Task: estimate the r²SCAN result for the (010) face of Ba2GeO2Te2 (#11) (film 12.8 angstroms in thickness).
Answer: VBM depth below vacuum 5.2 eV

Q: What does GGA-PBEsol give for the (100) face of RbAgI2 (#119) (film 6.7 angstroms in thickness) (remark: doubtful: the cell's symmetry or starting geometry may have kept it from a lower structure)?
A: The E_surf is 0.2 J m-2.

Task: estimate the HSE06 result for the (100) face of LaAg2Sn2 (#139) (film 4.5 angstroms in thickness).
Answer: computed Eg 0.0 eV

Task: estimate the SevenNet-l3i5 (machine-learned potential) result for the (101) face of Nb4CoAs (#124) (film 5.9 angstroms in thickness).
Answer: E_surf 1.6 J m-2

Task: estimate the LDA result for Sc substituting for Pu in PuRu2Si2 (I4/mmm) (1 in 5).
Answer: N(E) within ~0.4 eV of EF 1.533 states/eV per atom, spin polarisation of the electronic states near the Fermi level 63.27 %, net spin magnetization integrated over the cell 19.91 μB and largest local spin magnetic moment μ_spin 4.754 μB

Q: What does LDA give for the (100) surface of Sr3AsSb (Pmmn) (9.5 Å film) (remark: doubtful: it includes the strain energy of another functional's geometry)?
A: The E_surf is 0.9 J m-2.

Task: estimate the r2SCAN+D3(BJ)-ATM+SOC result for a neutral Hf_Zr center in Hf3ZrSb2As2 (#156) (32-atom supercell, elemental reference states) (remark: doubtful: it includes the strain energy of another functional's geometry).
Answer: formation energy E_f 0.5 eV

Q: What does MACE-MPA-0 (machine-learned potential) give for V4MoPt5 (#123)?
A: The bulk modulus is 249 GPa.

Task: estimate the HSE06 result for a neutral V_B center in Ga3BN2P2 (#156) (32-atom supercell, elemental reference states) (remark: doubtful: it includes the strain energy of another functional's geometry).
Answer: formation energy E_f 3.5 eV

Q: What does r2SCAN+rVV10 give for the (110) face of Co3CuAl4 (#10) (film 6.9 angstroms in thickness)?
A: The work function is 4.7 eV.

Q: What does r²SCAN give for the (100) face of Mg2PtPd3 (#65) (film 8.0 angstroms in thickness)?
A: The N(E) within ~0.2 eV of EF is 0.543 states/eV per atom.

Task: estimate the HSE06 result for a S_As center (8-fold site) in CsMg4As3 (#123) (1 out of 12).
Answer: computed largest Eg near the Fermi energy 1.714 eV and computed occupied-unoccupied gap 0.000 eV